Calculations on a (110) slab of AuCu3-type YIn3 (space group Pm-3m, No. 221) (a half layer of In termination above YIn) with r²SCAN yield a surface formation energy of 0.8 J/m^2.
With r²SCAN, we obtain for a (101) slab of ZrAl3-type MgPd3 (a half layer of Pd termination above Mg, Pd and Pd) a surface formation energy of 1.7 J/m^2.
Calculations on a (001) slab of Na3GaB4O9 (space group P21/m, No. 11) (GaO termination above 2 O) with r²SCAN yield a surface formation energy of 1.0 J/m^2.
Calculations on a (001) slab of SrCo2(PO4)2 (space group P-1, No. 2) (Co termination above O) with r2SCAN+U yield a surface formation energy of 0.9 J/m^2.
With r2SCAN+rVV10, we obtain for a (001) slab of orthorhombic CsPbBr3 (space group Pnma, No. 62) (2 Br termination above Br) a surface formation energy of 0.2 J/m^2.
Calculations on the (101) surface of Li2AuSn2 (space group I41/amd) (ending in Sn over Li) with r²SCAN yield a surface formation energy of 0.8 J/m^2.
With r²SCAN, we obtain for a (11-20) slab of magnesium aluminum oxide MgAl2O4 (space group P3m1, No. 156) (a half layer of AlO2 termination above MgAlO2) a surface formation energy of 2.2 J/m^2. In experiments on MgAl2O4 (spinel, Fd-3m), the mean surface energy is 1.8 J/m² (surface enthalpy, average over faces, derived indirectly, oxide melt solution calorimetry).
With r2SCAN+rVV10, we obtain for the (100) surface of CrSbSe3 (space group Pnma) (ending in Sb over Se, Se, Cr and 2 Se) a surface formation energy of 0.5 J/m^2.
With r²SCAN, we obtain for a (011) slab of yttrium silver zirconium sulfide YAgZrS4 (space group Imma, No. 74) (a half layer of Y termination above Ag) a surface formation energy of 0.7 J/m^2.
With r²SCAN, we obtain for a (001) slab of zirconium tantalum oxide ZrTaO4 (space group P21/c, No. 14) (O termination above O and ZrTa) a surface formation energy of 1.4 J/m^2.
Calculations on a (01-12) slab of EuBN2 (space group R-3c, No. 167) (Eu termination above N) with r²SCAN yield a surface formation energy of 1.2 J/m^2.
With r2SCAN+U, we obtain for a (11-22) slab of barium chromium niobium oxide Ba2CrNbO6 (space group P63/mmc, No. 194) (O (out of BaO3) termination above a half layer of BaO, O, Nb, BaO2 (out of BaO3), Cr, BaO3, Cr, BaO3, Nb, O, BaO, O, Nb, BaO3 and Cr) a surface formation energy of 1.4 J/m^2.
With r2SCAN+rVV10, we obtain for a (100) slab of rubidium gold selenide RbAuSe (space group Cmcm, No. 63) (RbAuSe termination above RbAuSe) a surface formation energy of 0.3 J/m^2.
With r²SCAN, we obtain for a (100) slab of cadmium aluminum oxide CdAl4O7 (space group C2/c, No. 15) (a half layer of CdO termination above AlO2) a surface formation energy of 1.2 J/m^2.
With r²SCAN, we obtain for a (010) slab of Ti-V-Al compound Ti2VAl3 (space group Cmmm, No. 65) (TiAl termination above VAl) a surface formation energy of 1.7 J/m^2.
Calculations on a (100) slab of aluminum vanadium oxide AlV3O9 (space group C2/c, No. 15) (a half layer of Al termination above O) with r²SCAN yield a surface formation energy of 0.7 J/m^2.